At the mTASK level, a (010)-oriented AgZnGaTe3 surface (space group Cm) (film thickness 4.3 Å) shows an ionization potential of 5.22 eV. At the HISS+SOC level, a sheet of Sb2OSSe (space group C2/m) (number of layers: 2) shows an ionization potential of 5.81 eV.